Calculated properties

Formula & Symmetry & Method & Remark & Average electron effective mass [mₑ] \\
\hline
Ba2LiAgP2 & C2/m & PBEsol & doubtful & 0.37 \\
YCuOTe & No. 129 & PBEsol & - & 1.15 \\
Ga₄AlAsP₄ & No. 160 & HSE06 & - & 0.36 \\
K₂MgSiS₄ & No. 121 & TASK & - & 0.73 \\
CsHgF & No. 129 & PBEsol+D3 & doubtful: the gap is so narrow that the bands may be inverted & 0.16 \\
Li2CdGeSe2Te2 & Fmm2 & r2SCAN & - & 0.27 \\
AuBS₂ & No. 122 & PBEsol & - & 0.23 \\
Na3LiSr2O4 & Cm & PBEsol & - & 0.38 \\
MgHgS₂ & No. 166 & PBEsol & doubtful & 0.27 \\
Hg₂SiSe₄ & No. 82 & PBEsol+D3(BJ) & - & 0.11 \\
Zn₂Ga₃InO₈ & No. 166 & TASK & - & 0.28 \\
Au₂Ga₂S₃Se & No. 5 & r2SCAN+rVV10 & - & 0.20 \\
Pb₂CdSnTe₄ & No. 160 & r2SCAN & - & 0.17 \\
Cu₂GaAlTe₄ & No. 82 & HSE06 & - & 0.23 \\
MgHg₄S₃Te₂ & No. 119 & r2SCAN & doubtful: the gap is so narrow that the bands may be inverted & 0.03 \\
Ga₅Al₂PAs₆ & No. 160 & r2SCAN & - & 0.09 \\
Pb₄Te₂BrCl₃ & No. 8 & rSCAN & - & 0.25 \\
Mg₂Ge₃S₃Se₂ & No. 166 & r2SCAN & - & 0.26 \\
MgAg₂SiSe₄ & No. 121 & LDA & - & 0.10 \\
RbBaF₃ & No. 161 & TASK & - & 0.57 \\
Ba₂ScO₃F & No. 129 & r2SCAN & - & 0.63 \\
Cs₂OsO₂Cl₄ & No. 12 & r2SCAN & doubtful & 6.56 \\
K2LaYO4 & P2/m & r2SCAN & doubtful & 0.75 \\
YAg₂GaS₄ & No. 82 & PBEsol & - & 0.29 \\
half-Heusler ZrIrSb & - & MN12-L & - & 2.67 \\
CsKBr₂ & No. 166 & r2SCAN+SOC & - & 0.39 \\
Rb₂TeBr₄ & No. 139 & LDA & doubtful & 0.55 \\
Bi2S2Se & R-3m & rev-vdW-DF2 & - & 0.16 \\
RbAgS & P63/mmc & r2SCAN & - & 0.14 \\
Cs₄KClI₄ & No. 71 & PBEsol & - & 0.35 \\
K₂BaMoWO₈ & No. 160 & r2SCAN-L & doubtful & 5.57 \\
SrMg₂H₆ & No. 123 & optB86b-vdW & - & 0.48 \\